compound & space group & case & method & median free path ℓ of the phonons that carry heat [nm] & median group velocity v$_{g}$ of the heat carriers [km/s] & median relaxation time τ of the heat carriers [ps] \\
\hline
VS & P63/mmc & at 600 K & r²SCAN & 29 & 3.6 & 7.1 \\
AlLiB$_{2}$O$_{5}$ & C2/c & at 300 K & r²SCAN & 20 & 3.0 & 5.6 \\
NiMn$_{2}$Ti$_{3}$P$_{6}$O$_{24}$ & R3 & at 300 K & r2SCAN+U & 36 & 3.8 & 7.4 \\
magnesium palladium oxide (MgPdO$_{3}$) & R3c & at 600 K & r²SCAN & 39 & 3.8 & 8.4 \\
zinc chromium telluride (ZnCr$_{2}$Te$_{4}$) & Fd-3m & at 300 K & r2SCAN+rVV10 & 140 & 2.0 & 58 \\
calcium copper oxide (CaCu$_{3}$O$_{4}$) & Pm-3n & at 600 K & r²SCAN & 18 & 3.6 & 5.0 \\
strontium magnesium bismuth fluoride (SrMgBiF) & P4/nmm & at 300 K & r2SCAN+rVV10 & 15 & 1.7 & 11 \\
barium tin sulfide (Ba$_{2}$SnS$_{4}$) & P2$_{1}$/c & at 300 K & r2SCAN+rVV10 & 9.4 & 1.7 & 4.6 \\
Bi$_{2}$SmO$_{4}$Br & P4/mmm & at 300 K & r²SCAN & 41 & 2.1 & 20 \\
Ba$_{3}$B$_{2}$S$_{6}$ & C2/c & at 300 K & r2SCAN+rVV10 & 27 & 2.1 & 11 \\
strontium palladium oxide (SrPd$_{4}$O$_{8}$) & R-3m & at 600 K & r²SCAN & 9.9 & 2.7 & 3.6 \\
calcium indium selenide (CaIn$_{2}$Se$_{4}$) & Cccm & at 600 K & r2SCAN+rVV10 & 7.1 & 1.8 & 3.4 \\
zinc dichloride (ZnCl$_{2}$) & P4$_{2}$/nmc & at 300 K & r2SCAN+rVV10 & 9.8 & 2.1 & 4.0 \\
strontium zinc bismuth arsenide (Sr$_{2}$ZnBiAs) & Cmc2$_{1}$ & at 300 K & r2SCAN+rVV10 & 22 & 1.8 & 11 \\
CdAg$_{2}$GeS$_{4}$ & Pna2$_{1}$ & at 300 K & r²SCAN & 30 & 1.5 & 15 \\
Ba3Co2RuO9 & Cm & at 600 K & r2SCAN+U & 11 & 2.7 & 4.6 \\